Computed values

- Nb$_{x}$Cr$_{1-x}$Si$_{2}$ (x = 0.5) in P6$_{2}$22, configurationally random alloy: r²SCAN average nearest-neighbor distance d(Nb–Si) 2.65 Å, average nearest-neighbor distance d(Cr–Si) 2.58 Å
- monoclinic calcium pyrovanadate (Ca$_{2}$V$_{2}$O$_{7}$) in C2/m, $\mathrm{Cl_{O}}$, on the 2c site with fractional coordinates (0, 0, 0.5): HSE06 (remark: further charges may be stable) (+/0) thermodynamic transition level above the valence band edge 3.43 eV, (+/0) thermodynamic transition level below the conduction band edge 1.35 eV
- tetragonal Sc$_{2}$VO$_{4}$(AsO$_{4}$) in I$\bar{4}$m2, (110) surface, terminated by 2 O over ScAs, from the bulk band edges: HSE06 conduction band minimum below the vacuum level 4.50 eV
- orthorhombic ordered Ga$_{0.25}$Al$_{0.75}$N in Pmn2$_{1}$, $\mathrm{Fe_{Ga}}$, growth conditions most conducive to defect formation: r²SCAN with HSE06 band edges formation energy (E$_{F}$ = E$_{g}$/2) 1.39 eV
- NbRh in P2/m, (10-1) surface, ending in half a plane of Rh over Nb: r²SCAN mean surface energy γ 2.49 J/m2, mean tensile surface stress τ (in-plane average) 1.9 N/m
- monoclinic CdZn$_{2}$S$_{3}$ in Cc, $\mathrm{N_{S}}$, Wyckoff site 4a, (x, y, z) = (0.11, 0.42, 0.37), atomic chemical potentials minimizing the defect formation energy: r²SCAN with HSE06 band edges (remark: further charges may be stable) E$_{f}$(q = +2, E$_{F}$ = E$_{VBM}$) 2.99 eV, E$_{f}$(q = +1, E$_{F}$ = E$_{VBM}$) 3.13 eV, E$_{f}$(q = 0, E$_{F}$ = E$_{VBM}$) 3.17 eV, E$_{f}$(q = -1, E$_{F}$ = E$_{VBM}$) 3.73 eV
- Bi2Se in P-3m1, (0001) surface, ending in Bi over Bi and Bi: r²SCAN+rVV10 work function Φ 4.11 eV
- α-alumina in R$\bar{3}$c, $\mathrm{Ca_{Al}}$: HSE06 total magnetisation (charge state +1) 2 Bohr magnetons, total magnetisation (charge state 0) 1 Bohr magnetons, total magnetisation (charge state -1) 0 Bohr magnetons